Calculated properties

HfGeO4(100) surface (space group Cmmm, #65), 12.9-Å-thick slab by LDA -> ionization potential 8.19 eV
hexagonal La2O2S(10-11) surface (space group P-3m1, #164), 9.3-Å-thick slab by PBEsol+D3(BJ) -> ionization potential 4.84 eV
CaBiS2F (space group P4/nmm, #129), isolated sheet, 1L by PBE+D3 -> ionization potential 4.93 eV
Mg3Zn3SSe5(010) surface (space group Cm, #8), 12.3-Å-thick slab by PBE -> ionization potential 6.00 eV
InAlSb2 (space group P3m1), (11-20) surface, 6.7 Å film by r²SCAN -> ionization potential 5.19 eV
ordered In0.2Ga0.4Al0.4As(11-20) surface (space group R3m, #160), 4.1-Å-thick slab by PBEsol -> ionization potential 5.40 eV
α-SnO (space group P4/nmm, #129), isolated sheet, 2L by vdW-DF-cx -> ionization potential 4.67 eV [expt.: SnO (P4/nmm): ionisation energy = 4.65 eV (film, p-type, measured in air, photoelectron spectroscopy in air)]
ordered In0.5Ga0.5S0.5Se0.5, isolated sheet by PBE+D3 (remark: doubtful) -> ionization potential 6.49 eV
CdI2-type HfSe2, isolated sheet, 1L by PBE+D3(BJ) -> ionization potential 5.47 eV
Sb3GaSe4Te2 (space group Cm, #8), isolated sheet, 2L by LDA (remark: doubtful) -> ionization potential 4.65 eV
ordered Mg0.75Zn0.25O(110) surface (space group P4/mmm, #123), 6.3-Å-thick slab by PBEsol -> ionization potential 4.82 eV
InGaS3(010) surface (space group Cm, #8), 7.7-Å-thick slab by PBEsol -> ionization potential 6.32 eV
karrooite (MgTi2O5), (001) face, 15.0-Å-thick slab by revTPSS -> ionization potential 6.03 eV
MgCd2SeTe2(010) surface (space group Cm, #8), 9.0-Å-thick slab by PBEsol -> ionization potential 5.66 eV
MgCdSe2 (space group I-42d), (110) surface, 17.0 Å film by r²SCAN -> ionization potential 6.34 eV
NaO3Cl (space group P21/m), (001) surface, 12.4 Å film by HSE06@PBE -> ionization potential 7.84 eV